DFT results

compound & system & functional & remark & result \\
\hline
a free-standing (01-12) film of 10 cation layers cut from α (corundum, R-3c) Al2O3 & indexed on a 4.8 × 4.8 × 13.0 Å cell, bare & r²SCAN+rVV10 & not checked against measurements & cation layer 1 effective coordination number (layers numbered from the surface, mean of top and bottom) 4.8; cation layer 2 effective coordination number (layers numbered from the surface, mean of top and bottom) 5.8; cation layer 3 effective coordination number (layers numbered from the surface, mean of top and bottom) 5.8; cation layer 4 effective coordination number (layers numbered from the surface, mean of top and bottom) 5.8; cation layer 5 effective coordination number (layers numbered from the surface, mean of top and bottom) 5.8 \\
a free-standing (-111) film of 5 cation layers cut from monoclinic (P21/c) HfO2 & with 3 HCl taken up on each face per 44 Å² cell & r²SCAN+rVV10 & not checked against measurements & cation layer 1 effective coordination number (layers numbered from the surface, mean of top and bottom) 6.7; cation layer 2 effective coordination number (layers numbered from the surface, mean of top and bottom) 6.7; cation layer 3 effective coordination number (layers numbered from the surface, mean of top and bottom) 6.7 \\
unsupported (011) nanosheet comprising 8 cationic layers of orthorhombic Pca21-Hf$_{0.5}$Zr$_{0.5}$O$_2$ & polar axis c, Hf and Zr in alternate planes, with 1 HF taken up on each face per 37 Å² cell & r²SCAN+rVV10 & not checked against measurements; it may have no barrier to the lower form; only metastable & effective coordination number in cation layer 1, counted from the positively polarized surface 5.7; effective coordination number in cation layer 2, counted from the positively polarized surface 6.9; effective coordination number in cation layer 3, counted from the positively polarized surface 6.3; effective coordination number in cation layer 4, counted from the positively polarized surface 6.5; effective coordination number in cation layer 5, counted from the positively polarized surface 6.3; effective coordination number in cation layer 6, counted from the positively polarized surface 6.6 \\
anatase TiO$_2$ (101) (bulk I41/amd, free-standing slab, 4 cation layers) & bare & r²SCAN+rVV10 & not checked against measurements & cation layer 1 effective coordination number (layers numbered from the surface, mean of top and bottom) 5.1; cation layer 2 effective coordination number (layers numbered from the surface, mean of top and bottom) 5.9 \\
a free-standing (10-11) film of 8 cation layers cut from hexagonal (P-3m1) La2O3 & indexed on a 3.9 × 3.9 × 6.1 Å cell, bare & r²SCAN+rVV10 & not checked against measurements & cation layer 1 effective coordination number (layers numbered from the surface, mean of top and bottom) 4.8; cation layer 2 effective coordination number (layers numbered from the surface, mean of top and bottom) 6.4; cation layer 3 effective coordination number (layers numbered from the surface, mean of top and bottom) 5.7; cation layer 4 effective coordination number (layers numbered from the surface, mean of top and bottom) 6.0 \\
freestanding ZrO$_2$ membrane with (011) faces and 8 cation layers, derived from the monoclinic P21/c polymorph & with 3 HF taken up on each face per 38 Å² cell & r²SCAN+rVV10 & not checked against measurements & cation layer 1 effective coordination number (layers numbered from the surface, mean of top and bottom) 6.4; cation layer 2 effective coordination number (layers numbered from the surface, mean of top and bottom) 6.5; cation layer 3 effective coordination number (layers numbered from the surface, mean of top and bottom) 6.6; cation layer 4 effective coordination number (layers numbered from the surface, mean of top and bottom) 6.6 \\
freestanding ZnO thin film with (10$\bar{1}$0) orientation and 6 cation layers derived from the wurtzite structure (P63mc) & 2×1 cell, with 2 HF taken up on each face per 34 Å² cell & r²SCAN+rVV10 & not checked against measurements & cation layer 1 effective coordination number (layers numbered from the surface, mean of top and bottom) 3.9; cation layer 2 effective coordination number (layers numbered from the surface, mean of top and bottom) 4.0; cation layer 3 effective coordination number (layers numbered from the surface, mean of top and bottom) 4.0 \\
β-Ga$_2$O$_3$ film (C2/m phase, ($\bar{2}$01) orientation, free-standing, 6 cation layers) & indexed on a 12.2 × 3.0 × 5.8 Å cell, 2×1 cell, with 4 H2O taken up on each face per 45 Å² cell & r²SCAN+rVV10 & not checked against measurements & cation layer 1 effective coordination number (layers numbered from the surface, mean of top and bottom) 4.9; cation layer 2 effective coordination number (layers numbered from the surface, mean of top and bottom) 4.9; cation layer 3 effective coordination number (layers numbered from the surface, mean of top and bottom) 4.9 \\